{"formula": "excess Mg atom in BPSG with B:P:Si = 3:2:14", "case": "charge state q = +2, electron chemical potential at midgap, average over the cells' most stable sites", "xc": "HSE06 on r2SCAN geometries", "remark": "not checked against measurements; the glass is a bond-switching model", "formation energy with μ_Mg set to the energy of an isolated Mg atom [eV]": -3.19}
{"formula": "Ti_i in amorphous LaAlO₃", "case": "charge state q = +2, electron chemical potential at midgap, average over the cells' most stable sites", "xc": "PBEsol on r2SCAN geometries", "remark": "not checked against measurements; a learned potential made the glass", "solution energy referenced to bulk Ti [eV]": -1.46, "formation energy with μ_Ti set to the energy of an isolated Ti atom [eV]": -7.29}
{"formula": "Rh_i in amorphous Si₂N₂O", "case": "charge state q = +1, electron chemical potential at midgap, average over the cells' most stable sites", "xc": "PBEsol on r2SCAN geometries", "remark": "not checked against measurements; a learned potential made the glass; the guest binds to a flaw of the glass in some cells; this method may prefer other sites", "solution energy referenced to bulk Rh [eV]": 3.22, "formation energy with μ_Rh set to the energy of an isolated Rh atom [eV]": -3.45}
{"formula": "ZrC", "sg": "Fm-3m", "case": "Cd on C's site, rich limits set by the pure elements or spontaneous vacancies, ignoring other compounds", "xc": "optB86b-vdW on r2SCAN geometries", "remark": "not checked against measurements", "defect formation energy of dissolved Cd, Zr-rich chemical potentials, bulk Cd reference [eV]": 3.82, "defect formation energy of dissolved Cd, C-rich chemical potentials, bulk Cd reference [eV]": 5.01}
{"formula": "nickel", "sg": "Fm3̄m", "case": "Pᵢ defect, FM, lowest-energy site, P coordinated by 6 Ni, relative to P2 gas", "xc": "PBEsol on rescaled RPBE geometries", "remark": "not checked against measurements", "E_sol (no ZPE) [eV]": 0.09, "heat of solution with the ZPE correction calculated in RPBE [eV]": 0.15}
{"formula": "niobium disilicide", "sg": "P6₂22", "case": "Zr_Nb defect", "xc": "PBEsol on r2SCAN geometries", "remark": "not checked against measurements", "solution energy of Zr relative to bulk Zr and bulk Nb [eV]": 0.09}
{"formula": "nickel monoaluminide", "sg": "Pm3̄m", "case": "La_Ni defect", "xc": "DFT-r2SCAN", "remark": "not checked against measurements; may not be converged with the cell's size", "solution energy of La relative to bulk La and bulk Ni [eV]": 6.20}
{"formula": "dimolybdenum carbide", "sg": "Pbcn", "case": "S bound to the Mo vacancy, S at Mo vacancy, 4 Mo and 2 C neighbours, host C displaced off lattice sites, vacancy formation included, S from H₂S releasing H₂, elemental Mo reference", "xc": "RPBE on rescaled r2SCAN geometries", "remark": "not checked against measurements", "E_sol (no ZPE) [eV]": 3.06, "ZPE-corrected solution energy (ZPE from r2SCAN) [eV]": 2.98}
{"formula": "an extra Ni atom in amorphous ZrO2", "case": "charge 0, mean over cells' lowest sites", "xc": "PBEsol on r2SCAN geometries", "remark": "not checked against measurements; a learned potential made the glass", "solution energy referenced to bulk Ni [eV]": 1.35, "formation energy with μ_Ni set to the energy of an isolated Ni atom [eV]": -4.11}
{"formula": "molybdenum phosphide", "sg": "P6̄m2", "case": "Cd_Mo defect, chemical-potential range limited by precipitation of the pure elements or by vacancies forming spontaneously, without other compounds as competing phases", "xc": "DFT-r2SCAN", "remark": "not checked against measurements", "defect formation energy of dissolved Cd, Mo-rich chemical potentials, bulk Cd reference [eV]": 3.70, "defect formation energy of dissolved Cd, P-rich chemical potentials, bulk Cd reference [eV]": 2.28}
{"formula": "La_i in amorphous W₃₆Si₁₄N₅₀", "case": "relaxed from the largest voids, site-averaged", "xc": "PBEsol on r2SCAN geometries", "remark": "not checked against measurements; a learned potential made the glass; the glass settled further at some sites", "solution energy referenced to bulk La [eV]": -2.88}
{"formula": "zirconium", "sg": "P6₃/mmc", "case": "Feᵢ defect", "xc": "optB86b-vdW on r2SCAN geometries", "remark": "not checked against measurements", "solution energy of Fe relative to bulk Fe [eV]": 0.82}